First-principles data

With DFT-r2SCAN, we obtain for monoclinic strontium aluminate a C44 of 53.1 GPa, a C55 of 60.3 GPa, a C66 of 42.3 GPa, a C15 of 7.8 GPa, a C25 of -5.0 GPa and a C35 of -0.4 GPa. Calculations on LaPdAuSn₂ (#11) with DFT-r2SCAN yield an unscreened plasma frequency of 4.81 eV, an rms electron group velocity at EF of 7.54 ×10⁵ m/s, a product of electrical resistivity ρ and carrier mean free path λ of 16.7 ×10⁻¹⁶ Ω m², an ωp,min of 3.83 eV, a maximum plasma energy ħω_p of 5.25 eV and an electrical resistivity times electron mean free path (ρ·λ) for transport along the best axis of 13.8 ×10⁻¹⁶ Ω m². With DFT-r2SCAN, we obtain for NaEuPO₄ (#63) a hole effective mass along the c axis of 6.1 m_0. With r2SCAN+rVV10 shifted to the HSE06 gap, we obtain for Cs₂K₂HgSb₂ (#166) a refractive index n (λ → ∞) of 2.42, a high-frequency dielectric constant of 5.87, an index of refraction at 589 nm of 3.34, a long-wavelength Δn of 0.755, an optical birefringence at 589 nm of 1.983 and an energy at which direct absorption first reaches 1 per micrometre of 1.90 eV. With DFT-r2SCAN, we obtain for PuOsH₅ (#63) an electron effective mass mn* (density of states) of 4.8 m_0, an effective density of states at the conduction band edge at 300 K of 2.6e+20 per cm³, an energy difference from the first conduction band to the next with the same spin of 0.07 eV, a hole mass of 13 m_0, a hole DOS mass mdh of 18 m_0 and an effective density of states for holes at T = 300 K of 1.9e+21 per cm³. With r2SCAN+rVV10, we obtain for Ag₃AsSe₄ (#215) a mean atoms-in-molecules (AIM) basin volume for Ag of 23.5 Å3, a mean atoms-in-molecules (AIM) basin volume for As of 19.0 Å3 and a mean atoms-in-molecules (AIM) basin volume for Se of 29.0 Å3. Calculations on C₆H₆N₂O₃ (#2) with r2SCAN + spin-orbit coupling yield a spin splitting ΔEVB of 0.00 meV, a spin-splitting coefficient αVB of 0.00 eV Å, a spin splitting ΔCB of 0.00 meV and a conduction-band spin-splitting constant α of 0.00 eV Å. With DFT-r2SCAN, we obtain for Ta₁₄Al (#136) a calculated band gap of 0.00 eV.